According to ωB97M-V//r2SCAN+rVV10, the ligand transfer O* + NbCl5 → O-NbCl4* + Cl*, which hands Cl to a top Zr atom (originally bonded to 6 O) on bare monoclinic ZrO2(-111) (1.33 nm² cell) (remark: not checked against measurements) has an adsorption energy before reaction (negative if bound) of -3.63 eV and a reaction energy (from the separated reactants to the product) of -4.00 eV.
According to r2SCAN, a Li(Al) center in aluminum nitride (AlN) (charge -2, atom: Al with 4 N at 1.81 to 1.91 Å, 3.1 Å from the defect) has a Bader charge of Al (ground state) of 2.40 e and a change in the Bader charge of Al (from the perfect crystal) of 0.00 e.
At the r2SCAN+rVV10 level, wurtzite GaN alloyed with Mg and Hf at 16.7% and 16.7% of the cation sites, respectively (film orientation (0001), -2% biaxial strain, Ga32Mg8Hf8N48 simulation cell, one quasi-random structure) shows a mean Born effective charge of N (perpendicular to c) of -2.68 e and a mean Born effective charge of N (along c) of -2.83 e.
At the PBEsol + Boltzmann transport with a constant mean free path level, LiRhGa2 [Fm-3m] (r2SCAN structure) (remark: the same calculation in r2SCAN missed its lab check) shows an ordinary weak-field Hall coefficient at 295 K (negative if electron-like) of 0.405 ×10⁻¹⁰ m³/C.
According to r2SCAN ΔSCF on r2SCAN+rVV10 geometries, a Cl atom (bonded to Zr, and to Hf of the surface; one of 2 alike) of intact adsorbed ZrCl4 on clean (-111)-oriented monoclinic HfO2 surface (surface concentration Γ = 0.76 nm⁻²) (remark: its lab check passed, but had no case like this; partly dissociated, with a bond stretched by over 18%) has a core-level Cl 2p3/2 binding energy (from the vacuum level of the adsorbate-free surface, calibrated to one measured line) of 203.75 eV.
At the r2SCAN-D4/SMD//B3LYP-D4 with 12 explicit outer waters level, the aqueous-phase ligand exchange [Pb(H2O)6]²⁺ + C6H5O7³⁻ → [Pb(C6H5O7)(H2O)2]⁻ + 4 H2O (ligand, in any protonation state: citrate) (remark: the same calculation in ωB97M-V/SMD missed its lab check; the method's mean absolute error on like measurements is 1.9 log units) shows a log10 of the binding constant at 25 °C of 11.8.
At the transition-state theory on r2SCAN+rVV10 level, HfCl4 adsorbed on a full inhibitor layer of ethanol (bound by EtOH + OH* → C2H5O* + H2O; 4.7 per nm²) on OH-terminated amorphous Ta2O5 (4.7 OH nm⁻²) (surface cell area 1.27 nm²) (remark: not checked against measurements; one patch of a glass that a learned potential made; the slab has a lower form; with estimated vibrations) shows a log10 of the rate constant of molecular desorption in s⁻¹ (150 °C) of 12.6.
At the r2SCAN level, a Zn atom (bonded to 3 O and 1 H; to 4 O without the defect; 1.77 Å from the defect) at an O vacancy holding one H (charge +1; as H on metal; the missing O was bonded to 4 Zn; nearest metals Zn at 2.0 Å, Zn at 2.0 Å, Zn at 2.0 Å, Zn at 3.0 Å and Zn at 3.4 Å) in amorphous In-Ga-Zn-O (In:Ga:Zn = 1:1:4) (remark: such values missed their lab check; a learned potential made the glass) shows a quadrupole coupling C_Q of ⁶⁷Zn of -13.0 MHz and a field-gradient asymmetry η of 0.62.
According to transition-state theory on ωB97M-V//r2SCAN+rVV10 with a CCSD(T) cluster correction, the reaction O-Si(nPr)(OMe)2* + H2O → O-Si(OH)(OMe)2* + C3H8 (co-reactant's ligand exchange; following O-H* + Si(nPr)(OMe)3 → O-Si(nPr)(OMe)2* + MeOH; the grafted Si is bonded to one O of the surface) on α-cristobalite SiO2(101) with 4.9 single silanols per nm² (1.63 nm² cell) (remark: r2SCAN+rVV10 missed its lab check on barriers; a higher saddle may lie on the way) has a log10 of the rate constant of crossing the barrier in s⁻¹ (from the adsorbed state, 300 °C) of -9.1 and a log10 of the rate constant of crossing the barrier in s⁻¹ (from the adsorbed state, 400 °C) of -5.9.
At the rev-vdW-DF2 level, subsurface O_i beneath Co/Si-terminated CoSi(100) (O areal density 1.3 nm⁻², energetically preferred site in the top 2.15 Å of the solid) shows a height of O above the clean surface's top atoms of -1.44 Å, a distance from O to the nearest Si of 1.78 Å, a distance from O to the nearest Co of 1.90 Å and a Bader charge of O of -1.47 e.
According to r2SCAN, oxygen trapped by the aluminum vacancy in niobium trialuminide (NbAl3) [I4/mmm] (minimum-energy V_Al site, local environment of O: 4 Al, 1 Nb) has a shortest O-Al distance of 1.89 Å, a shortest O-Nb distance of 2.18 Å, a distance of O from the nearest ideal Al site (an occupied one) of 1.81 Å and a distance of O from the nearest vacated Al site of 2.0 Å.
According to HSE06, an As(i) center in indium phosphide (InP) has a distance from the As atom to its nearest neighbour, P (charge +3) of 2.47 Å.
According to PBEsol, the band of the antisymmetric Si-Cl stretch of Cl bonded to Si (one mode per cell) at the reacting site after the step SiH2Cl2(g) → SiHCl2* + H* (at the two atoms of one dimer (bare Ge and bare Ge)) on clean Si(001)-2×1 (2.4 nm² cell) (remark: not checked against measurements; the product may have lower forms; rough, from few k-points) has an infrared intensity (per cell, summed over both in-plane directions) of 110 km/mol.
At the r2SCAN level, Al [Fm-3m] (in biaxial tension in (110), equal strains in the plane, free along its normal) shows a mean in-plane true stress (at 0.8% biaxial strain) of 1.28 GPa, a mean in-plane true stress (at 2% biaxial strain) of 3.01 GPa, a mean in-plane true stress (at 4% biaxial strain) of 5.57 GPa, a mean in-plane true stress (at 6% biaxial strain) of 7.69 GPa, a mean in-plane true stress (at 8% biaxial strain) of 9.38 GPa and a mean in-plane true stress (at 10% biaxial strain) of 10.7 GPa.
At the r2SCAN level, copper-on-aluminum-site plus aluminum monovacancy pair in CuAl [C2/m] (cell_angle_beta 125) (remark: not checked against measurements; its lowest form is Cu vacancy plus 2 × Cu on Al's site; a lower path may exist) shows a migration volume (along b) of 5.6 Å³, a Vineyard attempt frequency (along b) of 5.6 THz and a magnitude of the saddle's imaginary frequency (along b) of 3.9 THz.
At the ωB97M-V//ωB97X-D3(BJ) level, the gas-phase dissociative ionization e⁻ + SiF(OMe)3 → Si(OMe)3⁺ + F + 2 e⁻ (remark: not checked against measurements) shows a thermochemical threshold energy at 0 K of 13.06 eV.
According to ωB97M-V//ωB97X-D3(BJ), gaseous HfFCl (name: chlorofluorohafnium) has a change in the cation's energy on relaxing from the neutral's geometry of -0.41 eV and a change in the anion's energy on relaxing from the neutral's geometry of -0.18 eV.
According to r2SCAN on HSE06 geometries, C on O's site next to N on O's site in alpha-Al2O3 [R-3c] (charge +2, spin 1/2, about C1 symmetry, nucleus: Al with 5 O at 1.82 to 2.01 Å and 1 N at 2.25 Å, 3.17 Å from the atom with the most spin) has a quadrupole coupling eQVzz/h of ²⁷Al of 4.14 MHz and a net spin on the atom (in its Voronoi cell) of 0.016 electrons.
At the LDA level, layered hexagonal (held flat) Al0.67Sc0.33N with Be on 8.33% of the cation sites and O on 8.33% of the anion sites (stress-free, one quasi-random Al28Sc16Be4N44O4 cell) (remark: not checked against measurements) shows an energy relative to the wurtzite phase of 48.7 meV per formula unit.
According to ωB97M-V//ωB97X-D3(BJ), gaseous Zr(NH2) (name: amidozirconium) (remark: a ground state's spin is unsure; not a one-electron transition, so may not be a spectrum's first strong band) has a change in the anion's energy on relaxing from the neutral's geometry of -0.07 eV.
According to r2SCAN+rVV10, the band of the Si-N stretch of NH2 bonded to Si (mixed with the motion of the slab's own bonds; 3 modes per cell) at the reacting site before the step N-H* + Hf(OMe)4 → N-Hf(OMe)3* + MeOH on β-Si3N4(0001) with NH2 and NH coverages of 6.0 and 6.0 nm⁻² (1.5 nm² surface cell) has a mean length of the stretching bonds of 1.728 Å, a Cartesian force constant between the bond's two atoms (along the bond) of 20.2 eV/Å² and a share of the named motion in the band of 66 %.
According to r2SCAN, an In atom (bonded to 5 O at 2.07 to 2.22 Å) in reduced-density amorphous InGaZnO4 (ρ = 4.75 g cm⁻³) (quenched sample no. 3, free of defects) (remark: such values missed their lab check, which had only other elements; a learned potential made the glass) has a quadrupole coupling C_Q of ¹¹⁵In of -205 MHz and a field-gradient asymmetry η of 0.61.
At the PBEsol on r2SCAN geometries level, Si migration by the interstitial mechanism in Ti [P63/mmc] (remark: not checked against measurements) shows a solution energy at the highest saddle (against bulk Si) of 0.88 eV.
According to LC-ωPBE-D3(BJ)/SMD//B3LYP-D4 with no outer waters, the formation of [In(C3H4N2)2(H2O)4]³⁺ from [In(C3H4N2)(H2O)5]³⁺ and C3H4N2 in water with loss of H2O (ligand, in any protonation state: pyrazole) (remark: the same calculation in ωB97M-V/SMD missed its lab check; the method's mean absolute error on like measurements is 8.8 log units; a structure keeps a stray imaginary mode) has a log10 of the binding constant at 25 °C of 4.1.